DFT results

1. amorphous oxide with a metal composition of In:Ga:Zn = 1:3:2, Ga atom (bonded to 4 O; 2.80 Å from the defect) at an O vacancy holding one H (charge -1; as H on metal; the missing O was bonded to 1 In and 2 Ga; nearest metals Ga at 1.8 Å, Ga at 2.0 Å, Ga at 2.8 Å, In at 3.0 Å and Zn at 3.3 Å): r2SCAN meta-GGA (remark: not checked against measurements; a learned potential made the glass; metals trap two of the electrons, and in HSE06 such forms are almost never as stable as charge +1; includes a lasting rearrangement of the glass; without the cell's charged background, about 0.2 eV higher per unit of positive charge; with the core hole its sign may differ) initial-state Ga 1s binding-energy shift (relative to its element's mean in the defect-free film) 0.14 eV, initial-state Ga 1s binding-energy shift (relative to the same atom without the defect) -0.33 eV
2. amorphous oxide with a metal composition of In:Ga:Zn = 2:1:3, Ga atom (bonded to 4 O; 3.34 Å from the defect) at interstitial H (charge +1; as a hydroxyl; nearest metals Ga at 2.4 Å, In at 2.6 Å, In at 2.7 Å, In at 2.8 Å and In at 3.1 Å): r2SCAN meta-GGA (remark: not checked against measurements; a learned potential made the glass; without the cell's charged background, about 0.2 eV higher per unit of positive charge; with the core hole its sign may differ) initial-state Ga 1s binding-energy shift (relative to its element's mean in the defect-free film) -0.05 eV, initial-state Ga 1s binding-energy shift (relative to the same atom without the defect) 0.13 eV
3. low-density amorphous InGaZnO₄ (5.53 g/cm³), Ga atom (with a share of the trapped electrons; neighbours O at 1.87, 1.88 and 1.92 Å; nearest metal Ga at 2.40 Å; 4.55 Å from the defect) at an O vacancy holding one H (charge -1; as H on metal; the missing O was bonded to 1 In and 2 Ga; nearest metals Ga at 1.6 Å, In at 2.1 Å, Ga at 2.5 Å, Zn at 3.4 Å and In at 3.5 Å): r2SCAN meta-GGA (remark: not checked against measurements; a learned potential made the glass; metals trap two of the electrons, and in HSE06 such forms are almost never as stable as charge +1; includes a lasting rearrangement of the glass; without the cell's charged background, about 0.2 eV higher per unit of positive charge; with the core hole its sign may differ) initial-state Ga 1s binding-energy shift (relative to its element's mean in the defect-free film) 0.09 eV, initial-state Ga 1s binding-energy shift (relative to the same atom without the defect) -0.13 eV
4. amorphous In-Ga-Zn oxide (In:Ga:Zn = 1:1:2), Ga atom (bonded to 4 O; 3.48 Å from the defect) at an O vacancy (charge 0; the missing O was bonded to 1 In, 1 Ga and 2 Zn; nearest metals In at 1.5 Å, Zn at 2.2 Å, Zn at 2.3 Å, Ga at 2.7 Å and Zn at 3.5 Å): r2SCAN meta-GGA (remark: not checked against measurements; a learned potential made the glass; with the core hole its sign may differ) initial-state Ga 1s binding-energy shift (relative to its element's mean in the defect-free film) 0.62 eV, initial-state Ga 1s binding-energy shift (relative to the same atom without the defect) 0.04 eV
5. non-crystalline In-Ga oxide of metal composition In:Ga = 1:1, Ga atom (bonded to 4 O; 2.70 Å from the defect) at interstitial H (charge -1; as H on metal; nearest metals Ga at 1.7 Å, In at 2.0 Å, Ga at 2.7 Å, In at 3.3 Å and In at 3.3 Å): r2SCAN meta-GGA (remark: not checked against measurements; a learned potential made the glass; usually not the lowest form at this charge; without the cell's charged background, about 0.2 eV higher per unit of positive charge; with the core hole its sign may differ) initial-state Ga 1s binding-energy shift (relative to its element's mean in the defect-free film) -0.02 eV, initial-state Ga 1s binding-energy shift (relative to the same atom without the defect) -0.14 eV
6. amorphous oxide with a metal composition of In:Ga:Zn = 1:2:1, Ga atom (bonded to 5 O; 3.09 Å from the defect) at an O vacancy holding one H (charge +1; as H on metal; the missing O was bonded to 1 In, 1 Ga and 1 Zn; nearest metals Ga at 1.8 Å, In at 2.1 Å, Zn at 2.5 Å, Ga at 2.8 Å and Zn at 3.4 Å): r2SCAN meta-GGA (remark: not checked against measurements; a learned potential made the glass; without the cell's charged background, about 0.2 eV higher per unit of positive charge; with the core hole its sign may differ) initial-state Ga 1s binding-energy shift (relative to its element's mean in the defect-free film) 0.09 eV, initial-state Ga 1s binding-energy shift (relative to the same atom without the defect) 0.13 eV
7. amorphous oxide with a metal composition of In:Ga:Zn = 1:1:4, Ga atom (bonded to 4 O; 3.37 Å from the defect) at interstitial H (charge -1; as a hydroxyl; nearest metals Zn at 2.2 Å, Zn at 2.4 Å, Zn at 2.4 Å, Ga at 2.6 Å and In at 2.9 Å): r2SCAN meta-GGA (remark: not checked against measurements; a learned potential made the glass; it may ionize in a larger cell; metals trap two of the electrons, and in HSE06 such forms are almost never as stable as charge +1; without the cell's charged background, about 0.2 eV higher per unit of positive charge; with the core hole its sign may differ) initial-state Ga 1s binding-energy shift (relative to its element's mean in the defect-free film) -0.97 eV, initial-state Ga 1s binding-energy shift (relative to the same atom without the defect) -0.42 eV
8. amorphous-phase Ga₂O₃, Ga atom (bonded to 4 O; 3.14 Å from the defect) at an O vacancy (charge 0; the missing O was bonded to 3 Ga; nearest metals Ga at 1.5 Å, Ga at 1.7 Å, Ga at 2.0 Å, Ga at 2.8 Å and Ga at 3.1 Å): r2SCAN meta-GGA (remark: not checked against measurements; a learned potential made the glass; with the core hole its sign may differ) initial-state Ga 1s binding-energy shift (relative to its element's mean in the defect-free film) 0.41 eV, initial-state Ga 1s binding-energy shift (relative to the same atom without the defect) -0.05 eV
9. amorphous In-Ga-Zn oxide (In:Ga:Zn = 1:4:1), Ga atom (bonded to 4 O; 3.33 Å from the defect) at an O vacancy holding one H (charge -1; as H on metal; the missing O was bonded to 3 Ga; nearest metals Ga at 1.8 Å, Ga at 2.2 Å, Ga at 2.4 Å, Ga at 2.8 Å and Zn at 3.2 Å): r2SCAN meta-GGA (remark: not checked against measurements; a learned potential made the glass; it may ionize in a larger cell; metals trap two of the electrons, and in HSE06 such forms are almost never as stable as charge +1; without the cell's charged background, about 0.2 eV higher per unit of positive charge; with the core hole its sign may differ) initial-state Ga 1s binding-energy shift (relative to its element's mean in the defect-free film) -0.40 eV, initial-state Ga 1s binding-energy shift (relative to the same atom without the defect) -0.13 eV
10. amorphous Ga-Zn oxide (Ga:Zn = 5:1), Ga atom (bonded to 4 O; 3.49 Å from the defect) at an O vacancy holding one H (charge +1; as H on metal; the missing O was bonded to 3 Ga; nearest metals Ga at 1.7 Å, Ga at 1.8 Å, Ga at 2.2 Å, Ga at 3.5 Å and Ga at 3.5 Å): r2SCAN meta-GGA (remark: not checked against measurements; a learned potential made the glass; without the cell's charged background, about 0.2 eV higher per unit of positive charge; with the core hole its sign may differ) initial-state Ga 1s binding-energy shift (relative to its element's mean in the defect-free film) 0.48 eV, initial-state Ga 1s binding-energy shift (relative to the same atom without the defect) 0.14 eV
11. non-crystalline In-Ga oxide of metal composition In:Ga = 1:2, Ga atom (bonded to 5 O; to 4 O without the defect; 3.21 Å from the defect) at an O vacancy (charge 0; the missing O was bonded to 1 In and 2 Ga; nearest metals Ga at 1.6 Å, Ga at 1.8 Å, In at 2.2 Å, Ga at 3.2 Å and Ga at 3.5 Å): r2SCAN meta-GGA (remark: not checked against measurements; a learned potential made the glass; with the core hole its sign may differ) initial-state Ga 1s binding-energy shift (relative to its element's mean in the defect-free film) 0.23 eV, initial-state Ga 1s binding-energy shift (relative to the same atom without the defect) 0.08 eV
12. amorphous oxide with a metal composition of In:Ga:Zn = 2:3:1, Ga atom (bonded to 4 O; 3.52 Å from the defect) at an O vacancy (charge +2; the missing O was bonded to 1 In and 2 Ga; nearest metals Ga at 2.2 Å, In at 2.3 Å, Ga at 2.4 Å, Ga at 3.4 Å and Zn at 3.5 Å): r2SCAN meta-GGA (remark: not checked against measurements; a learned potential made the glass; without the cell's charged background, about 0.2 eV higher per unit of positive charge; with the core hole its sign may differ) initial-state Ga 1s binding-energy shift (relative to its element's mean in the defect-free film) -0.12 eV, initial-state Ga 1s binding-energy shift (relative to the same atom without the defect) 0.11 eV
13. amorphous oxide with a metal composition of In:Ga:Zn = 2:1:2, Ga atom (neighbours O at 1.78, 1.84, 1.85 and 1.86 Å; nearest metal Zn at 2.81 Å), pristine, quenched model 4: r2SCAN meta-GGA (remark: not checked against measurements; a learned potential made the glass) initial-state Ga 1s binding-energy shift (relative to its element's mean in the defect-free film) -0.26 eV